r2SCAN meta-GGA predicts that an In atom (with a share of the trapped electrons; neighbours O at 2.10, 2.24 and 2.25 Å; nearest metal Zn at 3.02 Å; 3.65 Å from the defect) at interstitial H (charge -1; as a hydroxyl; nearest metals Zn at 2.2 Å, Zn at 2.3 Å, In at 2.5 Å, In at 2.6 Å and In at 2.7 Å) in amorphous InGaZnO₄ generated with a cooling rate of 270 K/ps (remark: such values missed their lab check, which had only other elements; a learned potential made the glass; metals trap two of the electrons, and in HSE06 such forms are almost never as stable as charge +1; includes a lasting rearrangement of the glass) has a QCC C_Q for In-115 of -354 MHz and an asymmetry parameter of the nuclear quadrupole interaction of 0.12.